BEEF-vdW run on (100) Pt5Cu2Ga surface (space group Pbam, no. 55), film 8.1 angstroms in thickness finished: electronic DOS in a window of about ±0.2 eV centered on the Fermi energy = 0.836 states/eV per atom
v2-sregTM run on Bi3Te4 (space group R-3m, no. 166), 2D sheet, number of layers: 1 finished: electronic DOS in a window of about ±0.2 eV centered on the Fermi energy = 0.483 states/eV per atom
HSE run on (110) TiTa2Ru4Al surface (space group P4/mmm, no. 123), film 8.7 angstroms in thickness finished: electronic DOS in a window of about ±0.2 eV centered on the Fermi energy = 0.316 states/eV per atom
r2SCAN+rVV10 run on Cu6Zn5Al (space group Cmmm), (010) surface, 12.6 Å film finished: electronic DOS in a window of about ±0.2 eV centered on the Fermi energy = 0.283 states/eV per atom